Calculated properties

Crystal  Case  Theory  E_strain [meV atom⁻¹]  avg. in-plane σ_2D (tension > 0) [N/m]
Re3Te2Se2Br  two-dimensional crystal, +1% biaxial strain in its plane  SevenNet-0+D3(BJ) (machine-learned potential)  1.116  0.622